Computed values

compound  system  method  remark  Eel(quartet) − Eel(doublet) [eV]
gaseous OsMe4⁻  doublet, anion of: tetramethylosmium  PBE0-D3(BJ)//ωB97X-D3(BJ)  -  0.35
gaseous W(CO)(NO)  name: carbonyl(nitrosyl)tungsten  r²SCAN-D4//ωB97X-D3(BJ)  the quartet is spin-contaminated, so the true gap may differ much  0.30
gaseous RuHF3⁺  doublet, cation of: trifluorohydridoruthenium  B2GP-PLYP-D3(BJ)//ωB97X-D3(BJ)  -  0.46
gaseous TaCl(NMe2)  name: chloro(dimethylamido)tantalum  ωB97M-V//ωB97X-D3(BJ)  a ground state's spin is unsure; spin-contaminated  0.17
gaseous TaCl2(OEt)⁻  doublet, anion of: dichloro(ethoxo)tantalum  B2GP-PLYP-D3(BJ)//ωB97X-D3(BJ)  -  0.36
gaseous Mo(cod)(CO)2⁻  doublet, anion of: dicarbonyl(1,5-cyclooctadiene)molybdenum  ωB97M-V//ωB97X-D3(BJ)  -  0.36
gaseous MnI(CO)3⁻  doublet, anion of: tricarbonyliodomanganese  B2GP-PLYP-D3(BJ)//ωB97X-D3(BJ)  spin-contaminated  1.11
gaseous Pt(OH)2⁺  doublet, cation of: dihydroxoplatinum  ωB97M-V//ωB97X-D3(BJ)  a ground state's spin is unsure  0.04